Computed values

ordered Mg₀.₂₅Hg₀.₇₅S₀.₇₅Se₀.₂₅ (space group R3m), (112̄0) slab, thickness t = 4.2 Å by PET-MAD-S 1.6 (machine-learned potential) -> surface energy 0.26 J/m2
CuAu₅Sn₄ (space group I4), (110) slab, thickness t = 5.9 Å by PET-MAD-S 1.6 (machine-learned potential) -> surface energy 0.54 J/m2
CsNaTe (space group P4/nmm), (100) slab, thickness t = 10.5 Å by r²SCAN -> surface energy 0.28 J/m2
Zr2AuC (space group Cmcm), (001) surface, 4.7 Å film by PET-OMat-S (machine-learned potential) -> surface energy 1.45 J/m2
TiCuSb (space group I4/mmm), (001) slab, thickness t = 20.1 Å by vdW-DF2 -> surface energy 0.48 J/m2
GdSeO3Cl (space group Pnma), (010) surface, 10.5 Å film by MACE-MPA-0 (machine-learned potential) -> surface energy 0.39 J/m2
ordered Sn₀.₈Ge₀.₂Te (space group I4), (100) slab, thickness t = 9.8 Å by r²SCAN -> surface energy 0.22 J/m2
La₂Pt₃PdSn₂ (space group P3m1), (112̄0) slab, thickness t = 11.5 Å by r²SCAN -> surface energy 1.11 J/m2
PbFCl-type NdSF, (100) slab, thickness t = 3.9 Å by PBEsol -> surface energy 0.58 J/m2
ordered Sr₀.₅Ca₀.₅CrO₄ (space group I4̄m2), (100) slab, thickness t = 11.1 Å by r²SCAN -> surface energy 0.34 J/m2
CoPdNi₂ (space group P4/mmm), (110) slab, thickness t = 5.4 Å by PET-OMat-S (machine-learned potential) -> surface energy 2.04 J/m2
Sc₄AsTe₃ (space group I4/mmm), (100) slab, thickness t = 8.5 Å by HSEsol (remark: doubtful: it includes the strain energy of another functional's geometry) -> surface energy 0.51 J/m2
LaYPS (space group R3m), (11-20) surface, 6.1 Å film by r²SCAN -> surface energy 1.32 J/m2
ScAu₂Zn₂Ga (space group P3̄m1), (112̄0) slab, thickness t = 6.7 Å by r²SCAN -> surface energy 1.04 J/m2
Ta₄FeCo (space group I422), (100) slab, thickness t = 9.0 Å by HISS (remark: doubtful: it includes the strain energy of another functional's geometry) -> surface energy 3.22 J/m2
Nb₄VGa₃ (space group I4/mcm), (101) slab, thickness t = 6.7 Å by HSE06 (remark: doubtful: it includes the strain energy of another functional's geometry) -> surface energy 2.38 J/m2
NaHoS₂ (space group R3̄m), (101̄0) slab, thickness t = 4.5 Å by PBEsol (remark: not the ground state) -> surface energy 0.79 J/m2
CrPd₈ (space group I4/mmm), (100) slab, thickness t = 16.4 Å by r²SCAN (remark: not the ground state) -> surface energy 1.83 J/m2
AcZnPO (space group P4/nmm), (100) surface, 6.1 Å film by HSE06 -> surface energy 0.97 J/m2
CaRhSb₂ (space group P4/nmm), (100) slab, thickness t = 10.8 Å by HSE12 (remark: doubtful: it includes the strain energy of another functional's geometry) -> surface energy 0.72 J/m2
PbSn2Se2Te (space group P3m1), (11-20) surface, 4.3 Å film by HSE06 -> surface energy 0.13 J/m2
GdCo₂B₂ (space group I4/mmm), (100) slab, thickness t = 8.8 Å by PET-OMat-S (machine-learned potential) -> surface energy 2.54 J/m2
WNi3Zn2 (space group P4/mmm), (110) surface, 11.3 Å film by MACE-MPA-0 (machine-learned potential) -> surface energy 1.95 J/m2
Y₂RhAl₄Ge₂ (space group I4/mmm), (001) slab, thickness t = 9.8 Å by HSE06 (remark: doubtful: it includes the strain energy of another functional's geometry) -> surface energy 1.04 J/m2